substitutional N on an O site near the amorphous Al2O3/amorphous In3GaZn2O8 interface, 6.9 Å into the amorphous In3GaZn2O8 from interface 1, at a site bonded to 1 Ga + 1 In + 2 Zn by HSE (remark: one site in one model; a metastable level; the glass itself may hold the carrier; includes a wider rearrangement of the stack; not converged with the cell's size; this method missed its lab check) => transition level above valence band of amorphous In3GaZn2O8 (+3/+2) 1.85 eV, transition level below conduction band of amorphous In3GaZn2O8 (+3/+2) 0.41 eV, transition level above valence band of amorphous Al2O3 (+3/+2) 1.73 eV, transition level below conduction band of amorphous Al2O3 (+3/+2) 3.71 eV, transition level above valence band of amorphous In3GaZn2O8 (+2/+1) 1.94 eV, transition level below conduction band of amorphous In3GaZn2O8 (+2/+1) 0.32 eV
extra O atom at an interstitial site near the amorphous HfO2/amorphous In3GaZn2O8 interface, 0.3 Å into the amorphous In3GaZn2O8 from interface 2, bonded to 1 Hf + 1 In + 1 O at charge 0, bonded to 2 Hf + 1 In at charge -2 by r²SCAN (remark: one site in one model; one charge is only metastable; the glass itself may hold the carrier; its depth differs with its charge; the same calculation in HSE06 missed its lab check) => transition level above valence band of amorphous In3GaZn2O8 (0/-2) 1.20 eV